DFT results

Calculations on RbCrCl3 (space group I4/mcm) with r2SCAN+U+rVV10 yield a maximum on-site magnetic moment of 3.47 μB, a volume magnetization μ0M of 0.38 T, a Fermi-level spin polarization magnitude of 100 % and an energy of the lowest non-ferromagnetic order relative to the ferromagnetic state of 10 meV per magnetic atom.